AgAu2In2Pd (C2, no. 5) was studied in MACE-MPA-0 (machine-learned potential) (remark: doubtful: the cells may differ in a second way, such as a distortion that only some of them made, so their differences needn't come from the stated change), where its B_0 equals 98 GPa.
CsF6LiZr (P312, no. 149) was studied in HSE, where its B_0 equals 22 GPa.
BiTiZn (I4/mmm, no. 139) was studied in PET-OMat-S (machine-learned potential), where its B_0 equals 60 GPa.
Within PET-OMat-S (machine-learned potential), MgCuGa (P-62m) is found to have a B_0 of 72 GPa.
IrNbNiPt (Pmmm, no. 47) was studied in GGA-PBEsol, where its B_0 equals 284 GPa.
CuHfMn3Zn (R3m, no. 160) was studied in MACE-MPA-0 (machine-learned potential), where its B_0 equals 135 GPa.
Within rVV10, Ti2SnAsTe2 (P-4m2) is found to have a B_0 of 78 GPa.
Within GGA-PBEsol, CoPd5 (P-62m, no. 189) is found to have a B_0 of 205 GPa.
Within HSE, GeNiRuSiSr (C222_1, no. 20) is found to have a B_0 of 84 GPa.
CHfTi2 (Cmmm, no. 65) was studied in GGA-PBEsol, where its B_0 equals 137 GPa.
V3Ta2NbC6 (P4mm) was studied in GGA-PBEsol, where its B_0 equals 319 GPa.
AlGa3O4P4Zn4 (P1, no. 1) was studied in GGA-PBEsol, where its B_0 equals 99 GPa.
FeNiTi4 (P4/mmm, no. 123) was studied in EAM (force field), where its B_0 equals 122 GPa.
C2LuTa (R-3m, no. 166) was studied in PET-OMat-S (machine-learned potential), where its B_0 equals 221 GPa.
AsGaIn4P4 (Imm2, no. 44) was studied in GGA-PBEsol, where its B_0 equals 67 GPa.
Ru2CuAl (Pmmm) was studied in GGA-PBEsol, where its B_0 equals 231 GPa.